With r²SCAN, we obtain for orthorhombic Sc8Fe2Zn [Imm2, no. 44] a log moment slope with log volume of 1.30 and a hydrostatic bulk modulus of 64.6 GPa.
Calculations on monoclinic Cs2B2S3O13 [P2_1/c, no. 14] with r²SCAN yield a mean Bader basin volume (Cs) of 38.1 Å³, a mean Bader basin volume (B) of 1.2 Å³, a mean Bader basin volume (S) of 3.6 Å³ and a mean Bader basin volume (O) of 16.0 Å³.
Calculations on CaCoIrP2 [I-4m2] with r²SCAN (remark: metallic, and in good metals electrons carry most of the heat) yield a bulk over shear modulus of 1.51, a longitudinal sound speed of 5.37 km/s, a transverse sound speed of 3.19 km/s, a mean sound speed of 3.53 km/s, a Debye temperature of 424 K and a minimum lattice thermal conductivity of 1.1 W/(m K).
With r²SCAN, we obtain for tetragonal CaZn6Ga2 [P4/mmm, no. 123] an interband ε2 (0.5 eV) of 28, an interband ε2 (0.75 eV) of 38, an interband ε2 (1 eV) of 39, an interband ε2 (1.25 eV) of 33, an interband ε2 (1.5 eV) of 32 and an interband ε2 (2 eV) of 29.
With r²SCAN, we obtain for tetragonal TaNbRuRh [I-4m2, no. 119] a plasma frequency of 6.80 eV, a rms Fermi velocity of 5.25 ×10⁵ m/s, a resistivity times mean free path of 6.07 ×10⁻¹⁶ Ω m², a lowest plasma frequency of 6.18 eV, a highest plasma frequency of 7.10 eV and a resistivity times mean free path along best axis of 5.75 ×10⁻¹⁶ Ω m².
Calculations on monoclinic MgAl(HPO4)(PO4)·2H2O [P2_1, no. 4] with r²SCAN + SOC yield a valence spin splitting of 0.00 meV and a conduction spin splitting of 0.00 meV.
Calculations on K2NaPdF6 [I4/mmm] with r²SCAN yield an energy above hull of 0.0 meV/atom, a cohesive energy of 3.69 eV/atom and a density of 3.58 g/cm³. When it is measured, the density is 3.56 g/cm³ (tetragonal, calculated from X-ray cell).
With r²SCAN+U, we obtain for RbCr5O8 [C2/m] a net magnetic moment of 0.0 μB/atom.
With r²SCAN + SOC, we obtain for orthorhombic KGe3As3 [Pnma, no. 62] a valence spin splitting of 0.00 meV, a valence spin splitting coefficient α of 0.00 eV Å, a conduction spin splitting of 0.00 meV and a conduction spin splitting coefficient α of 0.00 eV Å.
Calculations on tetragonal Eu5Sn3H [I4/mcm, no. 140] with r²SCAN yield a field gradient Vzz (H) of 0.04 ×10²¹ V/m².
Calculations on orthorhombic Mn6CoRu5 [Immm, no. 71] with r²SCAN yield a resistivity times mean free path along worst axis of 13.2 ×10⁻¹⁶ Ω m² and a spin polarisation of current of 25 %.
Calculations on orthorhombic IrCuGaAl [Cmme, no. 67] with r²SCAN yield a quadrupole coupling size (Ga) of 31.2 MHz, a highest NQR line (Ga) of 15.9 MHz, a field gradient Vzz (Al) of 2.40 ×10²¹ V/m², a field gradient's asymmetry (Al) of 0.16, a quadrupole coupling size (Al) of 8.51 MHz and a highest NQR line (Al) of 2.54 MHz.